{"compound": "Al at the coincidence interface of Ru(0001) with N-terminated WC-type TaN(0001)", "system": "one solute atom per 1.01 nm², matched at 16:13 surface cells, rotated by 13.9°, TaN strained by 2.2% and 2.2%", "method": "r²SCAN", "remark": "not checked against measurements; an idealized interface, with no sites tried inside the TaN; the fracture surfaces are metastable", "solute free-surface segregation energy, Ru fracture surface vs bulk Ru substitutional site (negative if favourable) [eV]": -1.03}
{"compound": "Ag at the coincidence interface of Ru(0001) with N-terminated TiN(111)", "system": "one solute atom per 1.01 nm², matched at 16:13 surface cells, rotated by 13.9°, TiN strained by 0.3% and 0.3%", "method": "r²SCAN", "remark": "not checked against measurements; an idealized interface, with no sites tried inside the TiN", "surface segregation energy, substitutional solute in bulk Ru to the TiN fracture surface, negative if bound [eV]": -1.62}
{"compound": "F at the (10-13)[1-210] symmetric tilt grain boundary in hcp Ru", "system": "one solute atom per 0.67 nm²", "method": "r²SCAN", "remark": "not checked against measurements; the host has moments that may be an artifact", "surface segregation energy from a substitutional site in bulk Ru, solute left at its as-cleaved site (negative if bound) [eV]": -4.50}